ωB97M-V//ωB97X-D3(BJ) gives the ionizing electron–molecule collision e + Ir(OAc) → OAc + Ir⁺ + 2e in the gas phase (remark: not checked against measurements; a ground state's spin is unsure) a 0 K thermochemical threshold energy of 12.13 eV.
B2GP-PLYP-D3(BJ)//ωB97X-D3(BJ) gives the EI fragmentation W(CO)3 + e⁻ → [CO]⁺ + W(CO)2 + 2e⁻ (gas phase) (remark: not checked against measurements) a 0 K thermochemical threshold energy of 17.05 eV.
B2GP-PLYP-D3(BJ)//ωB97X-D3(BJ) predicts that the gas-phase dipolar dissociation e⁻ + IBr → I⁺ + Br⁻ + e⁻ (remark: not checked against measurements) has a 0 K thermochemical threshold energy of 8.68 eV.
ωB97M-V//ωB97X-D3(BJ) gives the gas-phase dissociative ionization e⁻ + Co(CO)(NO)(CNMe) → Co(CO)(NO) + CNMe⁺ + 2 e⁻ (CNMe: methyl isocyanide) (remark: not checked against measurements; spin-contaminated) a 0 K thermochemical threshold energy of 12.90 eV.
B2GP-PLYP-D3(BJ)//ωB97X-D3(BJ) predicts that the gas-phase ion-pair formation e⁻ + CuF(vtms) → Cu(vtms)⁺ (rearranged) + F⁻ + e⁻ (vtms: vinyltrimethylsilane) (remark: not checked against measurements) has a 0 K thermochemical threshold energy of 7.90 eV.
PBE0-D3(BJ)//ωB97X-D3(BJ) gives the Cu⁺ + OAc⁻ ion-pair channel in electron collisions with gas-phase Cu(OAc) (remark: not checked against measurements) a 0 K thermochemical threshold energy of 8.14 eV.
B2GP-PLYP-D3(BJ)//ωB97X-D3(BJ) gives AlH3⁺ + AlH3⁻ pair formation from an isolated [AlH3]2 molecule under electron impact (remark: not checked against measurements) a 0 K thermochemical threshold energy of 11.49 eV.
r2SCAN-D4//ωB97X-D3(BJ) predicts that the gas-phase ion-pair formation e⁻ + Mo(MeCp)2 → Mo(MeCp)⁺ + MeCp⁻ + e⁻ (remark: not checked against measurements) has a 0 K thermochemical threshold energy of 9.36 eV.
B2GP-PLYP-D3(BJ)//ωB97X-D3(BJ) predicts that the gas-phase reaction e + Sn(NH2) → NH2⁺ + Sn + 2e (remark: not checked against measurements; an atom's spin-orbit lowering may be too small) has a 0 K thermochemical threshold energy of 14.11 eV.
ωB97M-V//ωB97X-D3(BJ) predicts that the gas-phase electron–SbHCl collision process yielding the SbCl⁺ fragment ion, a neutral H atom and 2 free electrons (remark: not checked against measurements) has a 0 K thermochemical threshold energy of 10.87 eV.
CCSD(T)//ωB97X-D3(BJ) predicts that dissociative electron ionisation of an isolated AuBr molecule (products: Au, Br⁺, 2 e⁻) (remark: not checked against measurements; includes a large, rough spin-orbit shift) has a 0 K thermochemical threshold energy of 14.24 eV.
B2GP-PLYP-D3(BJ)//ωB97X-D3(BJ) gives the gas-phase reaction e + Ga(SH) → SH⁺ + Ga + 2e (remark: not checked against measurements) a 0 K thermochemical threshold energy of 13.85 eV.
r2SCAN-D4//ωB97X-D3(BJ) gives the gas-phase ion-pair formation e⁻ + IrCp(C2H4) → IrCp⁻ + C2H4⁺ + e⁻ (remark: not checked against measurements) a 0 K thermochemical threshold energy of 11.95 eV.
PBE0-D3(BJ)//ωB97X-D3(BJ) gives the gas-phase dissociative electron attachment e⁻ + Te(vinyl)Cl → Te(vinyl)⁻ + Cl (remark: not checked against measurements) a 0 K thermochemical threshold energy of 0.73 eV.
ωB97M-V//ωB97X-D3(BJ) predicts that dissociative electron attachment to gas-phase ReO3H yielding ReO3⁻ + H (remark: not checked against measurements) has a 0 K thermochemical threshold energy of -0.17 eV.
r2SCAN-D4//ωB97X-D3(BJ) gives the gas-phase dissociative electron attachment e⁻ + Mg(tBu)Cl → Mg(tBu) + Cl⁻ (remark: not checked against measurements) a 0 K thermochemical threshold energy of 1.15 eV.